compound  symmetry  method  remark  average electron effective mass [m0]
Ba2HfZrSn4O14  C2  mBJ  -  0.58
CuGaTeS  Cc  TASK  -  0.17
Sr4CaO5  I4/m  vdW-DF  doubtful  0.53
CaLaAgTe3  P21/m  hybrid DFT (HSE06)  -  0.36
Na2AgAsS4  I-4  TASK  -  1.23
FeWO4Cl  P4/nmm  TASK  not the ground state; doubtful  1.70
In2Ga2Se5Te  Cm  r²SCAN+D4  -  0.14
Mg2CdZnSe4  P3m1  DFT-PBEsol  -  0.12
InGa4P5  R3m  DFT-PBEsol  -  0.14
GeSnO4  P2_1/c  DFT (r2SCAN)  -  0.23
Sr2Zn3O5  Immm  DFT (LDA)  -  0.28
SnSi6Ge5  P1  DFT (LDA)  doubtful: the gap is so narrow that the bands may be inverted  0.10
TeS2  C2  HSE06+D3  -  1.18
BaOsF6  R-3m  r²SCAN+rVV10  doubtful  7.20
CdHg3BeSTe4  Pm  hybrid DFT (HSE06)  -  0.06
PbGeO4  Pnc2  SCAN  -  0.13